First-principles data

- hexagonal Ba2AgAuBi2 (P-6m2), under uniaxial strain of -3% in the [0001] direction: PET-OMat-S (machine-learned potential) atomic volume 33.5 Å³/atom
- orthorhombic Be3ZnO4 (Amm2): PBEsol atomic volume 8.4 Å³/atom